Calculated properties

With ωB97X-D3(BJ), we obtain for gaseous S(NEtMe)2 (name: bis(ethylmethylamido)sulfur) a S-N distance (center to ligand) of 1.670 Å and a N-S-N angle of 111 degrees.